Calculated properties

Crystal, Symmetry, Case, Functional, Remark, Result
a single Ru adatom on one layer of pseudomorphic Ir on Cu(111), -, -, r2SCAN+rVV10, this method missed its lab check on metal adatoms; functionals disagree on its spin; the added element's arrangement is assumed, "E_ads (vs. isolated atom, negative = bound) -5.125 eV"
transition state for the gas-phase abstraction reaction Al(CH3)3 + H → Al(CH2)(CH3)2 + H2, -, on the doublet potential energy surface, ωB97X-D3(BJ), -, imaginary frequency magnitude 1446 cm⁻¹; Hirshfeld group charge Q of the atoms originating from the first reactant 0.03 e; summed atomic spin populations Σρ_spin of the reactant 1 fragment 0.56
"P-O cleavage in PO(OH)2-OSi(OH)3 (cluster model of PSG, etchant: H3PO4, solvent: water)", -, "explicit solvation by 3 extra waters, 1 molar etchant, direct channel, not via an adduct", r2SCAN-D4/SMD//B3LYP-D4, this method missed its lab check; the change with temperature is unreliable, common logarithm of the transition-state theory (TST) rate per bond per second in 1 molar etchant at 80 °C -8.6; common logarithm of the transition-state theory (TST) rate per bond per second in 1 molar etchant at 160 °C -4.9
an adlayer of AlCl on Al/Rh-terminated RhAl(110), -, 1.01 nm² cell, rev-vdW-DF2, the surface itself rearranges, "eΦ at an adsorbate coverage of 9.9 per nm² 4.79 eV; adsorbate Bader charge, averaged over the adlayer, at 9.9 adsorbates/nm² 0.86 e; eΦ at an adsorbate coverage of 10.9 per nm² 4.71 eV; adsorbate Bader charge, averaged over the adlayer, at 10.9 adsorbates/nm² 0.85 e"
amorphous 1:1:4 indium-gallium-zinc oxide, -, "O atom (bonded to 2 In and 2 Zn; 3.92 Å from the defect) at an O vacancy holding one H (charge -1; as H on metal; the missing O was bonded to 1 In, 1 Ga and 2 Zn; nearest metals Zn at 1.6 Å, In at 1.6 Å, Zn at 2.1 Å, Zn at 2.4 Å and Ga at 2.9 Å)", DFT (r2SCAN), "such values missed their lab check; a learned potential made the glass; it may ionize in a larger cell; metals trap two of the electrons, and in HSE06 such forms are almost never as stable as charge +1", ¹⁷O NMR quadrupolar coupling parameter C_Q -4.13 MHz; electric field gradient asymmetry parameter 0.79
hydroxylated α-Al2O3(0001) with 15.3 bridging OH/nm², -, "reaction O-H* + Ru(EtCp)(dmpd) → O-Ru(EtCp)* + Hdmpd (first ligand exchange; dmpd = 2,4-dimethylpentadienyl), in-plane supercell area 1.37 nm²", RPBE//r2SCAN+rVV10, not checked against measurements; includes a rearrangement after desorption, product desorption energy -1.81 eV
wurtzite ZnO, -, "P63mc, stress-free", r2SCAN+rVV10, not checked against measurements; the wurtzite cell's phonons weren't tested, ⟨Zn–X⟩ bond length 1.969 angstrom; effective number of nearest neighbors around Zn 4
pristine RuAl (110) facet, -, "Si atom (bonded to 3 H and N) of intact adsorbed SiH3(NEt2), surface coverage 1.00 nm⁻²", r2SCAN ΔSCF on r2SCAN+rVV10 geometries, "not checked against measurements; at best metastable, as a reacted form is lower; the hole is probably overscreened in this small cell; a charge-transfer final state, so the main line may lie higher", "core-level Si 2p3/2 binding-energy shift (relative to Si bonded to 3 H and N in gaseous SiH3(NEt2), after adding the adsorbate-free surface's work function) -0.48 eV; final-state (screening) part of the Si 2p3/2 shift (relative to Si bonded to 3 H and N in gaseous SiH3(NEt2), after adding the adsorbate-free surface's work function) -1.50 eV"
Pd2Al3, P-3m1, Pd self-interstitial, DFT (PBEsol), not checked against measurements, effective formation energy at 300 °C and exact stoichiometry 0.48 eV
single Ru adatom on uncoated ZrN(100), -, -, transition-state theory on RPBE with r2SCAN+rVV10's prefactor, the same calculation in r2SCAN+rVV10 missed its lab check on barriers; the program warned about an electronic state, "rate constant k_hop(25 °C) per path, easiest direction 1.6e-08 s⁻¹; rate constant k_hop(100 °C) per path, easiest direction 0.00018 s⁻¹; rate constant k_hop(250 °C) per path, easiest direction 7.5 s⁻¹; rate constant k_hop(400 °C) per path, easiest direction 2700 s⁻¹"
gas-phase dissociation SH(OEt) → SH + OEt, -, -, PBE0-D3(BJ)//ωB97X-D3(BJ), not checked against measurements; a structure keeps a stray imaginary mode, ΔE_diss(0 K) 2.39 eV
an O vacancy with added NH near the interface of amorphous Al2O3 on amorphous InGaZnO4, -, 6.4 Å into the amorphous InGaZnO4 from interface 1, hybrid DFT (HSE06), one site in one model; shallow levels aren't counted; the passivant doesn't stay bonded at the defect; includes a wider rearrangement of the stack, most stable defect charge state with the Fermi energy at the amorphous InGaZnO4 valence-band edge 4 e; defect charge state with the Fermi level at the conduction band edge of amorphous InGaZnO4 0.00 e
a-InGaZnO4 (cooling rate 270 K/ps), -, "In atom (bonded to 6 O; 3.80 Å from the defect) at interstitial H (charge +1; as a hydroxyl; nearest metals Ga at 2.3 Å, Ga at 2.5 Å, In at 3.2 Å, Ga at 3.4 Å and In at 3.5 Å)", DFT (r2SCAN), "not checked against measurements; a learned potential made the glass; includes a lasting rearrangement of the glass; without the cell's charged background, about 0.2 eV higher per unit of positive charge; with the core hole its sign may differ", "In 1s binding energy shift in the initial-state approximation, relative to the In mean in the pristine film 0.02 eV; initial-state In 1s core-level binding energy shift relative to the same atom in the defect-free structure 0.15 eV"
monoclinic Ga2O3, -, "complex of N at the O position and C at the O position, charge 0, spin 1/2, on the O site with 3 Ga at a mean 1.87 Å and the O site with 3 Ga at a mean 1.87 Å, about Cs symmetry, nucleus: Ga with 5 O at 1.94 to 2.10 Å and 1 N at 2.06 Å, 2.94 Å from the atom with the most spin", DD-PBE0 on HSE06 geometries, this charge is never the stable one, e²qQ/h for ⁶⁹Ga 14.1 MHz; net unpaired spin inside the atomic Voronoi polyhedron 0.000 electrons
bare W(110), -, "Mo(CO)6 adsorbed on a full inhibitor layer of butylphosphonic acid (bound by BuPO3H2 → PC4H10O3* + ½ H2; 5.4 per nm²), 1.48 nm² cell, gas at 10 Pa", transition-state theory on optB88-vdW//r2SCAN+rVV10, not checked against measurements; with estimated vibrations, "log10(equilibrium coverage) of the molecularly adsorbed species at 250 °C, as a fraction of sites and with reactions neglected -6.8"
dissociation of adsorbed NH into adsorbed H and N on Si-terminated Mo5Si3(110), -, -, harmonic transition-state theory on rev-vdW-DF2, this method missed its lab check on barriers, "200 °C forward rate constant, log10(k/s⁻¹) -1.7; 300 °C forward rate constant, log10(k/s⁻¹) 0.9; 400 °C forward rate constant, log10(k/s⁻¹) 2.8; log10 of the backward rate constant in site⁻¹ s⁻¹ at 300 °C and unit coverages 2.0"
gas-phase ligand-exchange reaction ScBr3 + AlCl3 → ScBr2Cl + AlBrCl2, -, -, ωB97X-D3(BJ), -, entropy of reaction at 298 K and 1 bar 20.1 J/(mol K); ZPE contribution to the enthalpy of reaction -0.2 kJ/mol
an isolated pair of neutral Ne and Ba atoms, -, "lowest electronic state found, classical scattering by the repulsive part of the potential, by centre-of-mass energy", scalar-relativistic LDA, not checked against measurements, MTCS at 100 eV 3.54 Å²; MTCS at 300 eV 2.12 Å²; MTCS at 1000 eV 1.06 Å²
a free-standing (210) film of 5 cation layers cut from brookite (Pbca) TiO2, -, "indexed on a 9.2 × 5.4 × 5.1 Å cell, bare", r2SCAN+rVV10, not checked against measurements, average bond length of 2-fold coordinated surface O 1.83 angstrom; average Bader charge of surface O_2c -1.03 e; average bond length of 3-fold coordinated surface O 1.95 angstrom; average Bader charge of surface O_3c -1.19 e
AlN, P63mc, "extrinsic stacking fault (ESF) on (0001), periodic images 52 Å apart", TASK on r2SCAN geometries, not checked against measurements, calculated band-gap shrinkage 1.076 eV; valence band maximum relative to that of the perfect crystal 0.148 eV; ΔE_c relative to the perfect crystal (positive = higher in energy) -0.928 eV
substitutional N on the O site in amorphous In-Zn-O (In:Zn = 1:5), -, "O site, d(O–Zn) = 1.96, 1.98, 2.00 Å and d(O–In) = 2.23 Å in the defect-free cell", DFT (r2SCAN), "a learned potential made the glass; not checked against measurements, and a related check on crystals missed; one site in one model; in a larger cell the conduction band may take its electrons", transition level (+/-) above E_v 0.32 eV
HfO2 (polar orthorhombic Pca2₁) doped with Fe on 12.5% of the cation sublattice and charge-balanced by vacancies on 3.12% of O sites, -, "fully relaxed, one Hf28Fe4O62 special quasirandom structure (SQS), single-domain, x_1 along the long axis and x_3 along P, with P referenced to fluorite", r2SCAN+rVV10, -, clamped-ion contribution to the piezoelectric constant e33 0.49 C/m²; relaxed-ion minus clamped-ion piezoelectric constant e33 -1.63 C/m²; C33 (clamped-ion) 442 GPa
clean Mo(110) surface, -, "reaction C2F3O* → CF3* + CO* at a full inhibitor layer of CF3COOH (bound by CF3COOH → C2OF3* + O* + ½ H2; 3.9 per nm²), in-plane cell area 1.54 nm²", transition-state theory on rev-vdW-DF2//r2SCAN+rVV10, r2SCAN+rVV10 missed its lab check on layers' densities and losses, "Arrhenius activation energy E_a,f of the forward step, T = 250 °C 1.78 eV; 250 °C rate constant in the forward direction, as log10(k/s⁻¹) -4.0; log10 of forward reaction events per site per second at 250 °C, disregarding the reverse reaction -4.0"
the gas-phase dissociation W(NtBu)(NMe2) → W(NMe2) + NtBu, -, -, r2SCAN-D4//ωB97X-D3(BJ), not checked against measurements; a ground state's spin is unsure, ΔE_diss(0 K) 5.54 eV